SrPbFe4O8 (P31m) by r2SCAN => E_f -1.8 eV atom⁻¹
NaNi2CoO6 (C2/m) by HSE06 => computed VBM–CBM gap 2.3 eV
MgCd2WO6 (R3) by HSEsol => E_f -1.9 eV atom⁻¹
Mg2Cu2ZnSi (Cmcm), compare: mixture by RPBE => GGA-RPBE energy gap 0.00 eV
Al1 Pt1 Sc1 (#189) by r2SCAN => ρ 8.43 g cm⁻³, formation energy ΔEcp relative to the most competing phases 35 meV atom⁻¹, cohesion energy 5.63 eV atom⁻¹, DOS at the Fermi level 0.57 per eV per atom
NbS2 (niobium(IV) sulfide) (#160) by PBE => mean atomic volume 22 Å³ per atom
CuMnF6 (P-1) by r2SCAN => net spin moment 0.2 μB per atom
Co2B2O5 (cobalt pyroborate) (#2) by r2SCAN => E_f -1.9 eV atom⁻¹
Cr1 F6 Rb2 V1 (#139) by r2SCAN+U => incompressibility 65 GPa
Ba1 Fe2 O5 Sm1 (#123) by r2SCAN+U => mean atomic volume 13 Å³ per atom
Mg5BeSb2N2 (P4/mmm) by r2SCAN => E_f -0.6 eV atom⁻¹
spinel manganese thiochromite (#227) by r2SCAN+rVV10 => energy separation between spin-up and spin-down conduction band minima 0.13 eV